Calculations on LaMnPN in P4/nmm with r2SCAN yield a mean ε2 of the transitions between bands from 800 to 2500 nm of 10.7, a mean absorption of a small sphere in water from 700 to 1350 nm of 4.8 μm² per μm³ and a mean absorption of a small sphere in water from 400 to 700 nm of 12.5 μm² per μm³.
With r2SCAN, we obtain for Co6 Ge6 Li1 in P6/mmm a shear modulus of 99 GPa and a Young's modulus of 243 GPa.
With r2SCAN, from the optical spectrum, we obtain for Zr3In in Pm-3m a plasma energy of the free electrons of 3.74 eV.
Calculations on Ba1 Ni2 Si2 in Cmcm with r2SCAN yield a width of the hyperbolic range of photon energy of 0.00 eV, a chroma C* of 5, a lightness L* of 73, a redness a* of 1, a yellowness b* of 5 and a least plasma energy over polarisations of 2.92 eV.
Calculations on Ca2Sn3O8 in C2/m with Boltzmann equation in r2SCAN yield a share of the lattice thermal conductivity that is tunnelling between modes at 300 K by the Boltzmann equation in r2SCAN of 2.56 %, a ratio of the best direction's lattice thermal conductivity to the worst's at 300 K by the Boltzmann equation in r2SCAN of 1.75, a lattice thermal conductivity in r2SCAN at 300 K in the worst direction of 7.33 W/(m K), a mean width of the phonons, as a share of their frequency, at 300 K by the Boltzmann equation in r2SCAN of 1.28 % and a mean lattice thermal conductivity at 300 K by the Boltzmann equation in r2SCAN of 10.52 W/(m K).
With r2SCANh, we obtain for Ga1 In1 Se3 in P61 (remark: without LO-TO splitting) a highest zone-center phonon of 274 cm⁻¹.
Calculations on yttrium heptatantalate in P-6c2 with r2SCAN yield a bulk modulus of 202 GPa.
With r2SCAN+rVV10, for the best-conducting or the mean polarisation, we obtain for Sb1 Sn4 Te7 in P-3m1 (remark: above a zero of ε1 at 1.00 eV that is too damped to count) an energy of the lowest plasmon for the best-conducting or the mean polarisation of 15.59 eV.
Calculations on La2CdIn5 in P4/mmm with r2SCAN+rVV10 yield a shear modulus of 37 GPa and a Young's modulus of 91 GPa.
With anisotropic Eliashberg theory in r2SCAN, we obtain for Ni3 Ru1 Si2 in Pmc21 a superconducting temperature by anisotropic Eliashberg theory in r2SCAN, with any correction for spin-orbit coupling of 0.0 K.
With a calculation of effective masses (r2SCAN on HSE06's structure, without spin-orbit coupling), we obtain for 3C-silicon carbide a holes' distance to the next band at their edge of 0.00 eV.
With r2SCAN, we obtain for Au1 Lu1 O2 in P63/mmc a volume of 15.6 Å³ per atom.
Calculations on roquesite (copper indium sulfide) (temperature: 300) with r2SCAN yield a lattice thermal conductivity along c at 300 K by the Boltzmann equation in r2SCAN of 9.58 W/(m K). Measurements on CuInS2 (I-42d) find a thermal conductivity of 0.037 W/(cm K) (chalcopyrite).
Calculations on Ni1 Zr2 in I4/mcm with PBEsol yield a bulk modulus of 130 GPa. In the lab, it shows a bulk modulus of 119 GPa (CuAl2 (C16) type, extrapolated to 0 K).
Calculations on Ir1 Mg1 O6 Sr2 in I4/m with r2SCAN yield a density of 6.63 g/cm³, an energy above competing phases of -74 meV/atom and a cohesive energy of 5.26 eV/atom.
Calculations on K1 Te2 Y1 in R-3m with r2SCAN+rVV10 yield a shear modulus of 20 GPa and a Young's modulus of 51 GPa.
Calculations on wakefieldite (yttrium orthovanadate) (temperature: 900, bands: hse06, carriers: electrons, doping: 19) with AMSET without the carriers' screening of phonons (r2SCAN's bands fitted to HSE06's, with spin-orbit coupling) yield a mobility of electrons at 900 K by AMSET of 2 cm²/(V s), a mobility of electrons at 900 K by AMSET along the second-best axis of 2 cm²/(V s), a share of polar phonons in the pure crystal's scattering of electrons at 900 K of 100 %, a rate at which polar phonons scatter electrons in the pure crystal at 900 K of 686.0 per ps, a mobility with 10¹⁹ electrons per cm³ at 900 K by AMSET of 2 cm²/(V s) and a conductivity with 10¹⁹ electrons per cm³ at 900 K by AMSET of 3 S/cm.
With r2SCAN, we obtain for Th1 Tl3 in Pm-3m a bulk modulus of 66 GPa.
Calculations on Cu1 Hg1 I1 Te1 in Pmma with an optimally tuned hybrid (PBE-based, with a spin-orbit correction) yield a calculated excess of the least direct gap over the band gap, by the optimally tuned hybrid of 0.00 eV.
With derived from AMSET without the carriers' screening of phonons (r2SCAN's bands fitted to HSE06's, with spin-orbit coupling), and from the phonons' Boltzmann equation (r2SCAN), we obtain for calcite-type indium borate a peak figure of merit with electrons at 900 K for the lattice scaled from 300 K of 0.0368.
With r2SCAN+rVV10, we obtain for Cu2InAlS4 in I-4 a lattice thermal conductivity in its best direction at 300 K by the Boltzmann equation in r2SCAN of 7.43 W/(m K).
With HSE06, we obtain for Cd1 P2 Sr2 in Cmc21 a magnetic moment of 0.00 μB per atom.
Calculations on Se4 Sn3 in Pbam with r2SCAN yield a calculated band gap of 0.17 eV.
With r2SCAN+rVV10, we obtain for Ag1 As2 In3 S2 in P-4m2 a density of 5.29 g/cm³, an energy above competing phases of 42 meV/atom and a cohesive energy of 3.36 eV/atom.
Calculations on AgZn3InS5 in P1 with r2SCAN yield a volume of 21.4 Å³ per atom.
Calculations on Cd1 Cu2 Se3 Si1 Te1 in Cm with r2SCAN+rVV10 yield a calculated least direct gap of 0.72 eV.
With AMSET without the carriers' screening of phonons (r2SCAN's bands fitted to HSE06's, with spin-orbit coupling), we obtain for Ba4 In6 O13 in Iba2 a share of polar phonons in the pure crystal's scattering of holes at 900 K of 97 %, a ratio of the best axis's peak power factor with holes at 900 K by AMSET to the worst axis's at that doping of 825.1, a peak power factor with holes at 900 K by AMSET along the best axis of 3.2 μW/(cm K²), a conductivity with 10¹⁹ holes per cm³ at 900 K by AMSET of 5 S/cm and a mobility with 10¹⁹ holes per cm³ at 900 K by AMSET of 3 cm²/(V s).
Calculations on CaZnBi2 in I4/mmm with r2SCAN yield a volume of 27.8 Å³ per atom.
Calculations on Mg2 N3 V1 in Cmc21 with HSE06 with spin-orbit coupling yield a density-of-states mass of the n side's electrons of 1.49 mₑ and a calculated excess of its least direct gap over that gap of 0.36 eV.
Calculations on barium tetrafluoroborate in C2/m with r2SCAN+rVV10 yield a density of 3.83 g/cm³, an energy above competing phases of -91 meV/atom and a cohesive energy of 5.53 eV/atom.
With r2SCAN+rVV10, we obtain for Li1 Lu2 Te3 in C2/m a volume of 27.0 Å³ per atom.
Calculations on Nb4VO12 in P1 with r2SCAN+U (remark: without LO-TO splitting) yield a highest zone-center phonon of 955 cm⁻¹.